* ScInN₂ (P-3m1), ordered P-3m1 structure with 25% unlike-atom pairs: SevenNet-l3i5 (machine-learned potential) relative energy taking the P-3m1 atomic ordering with 50% unlike-species pairs as zero -8.981 meV atom⁻¹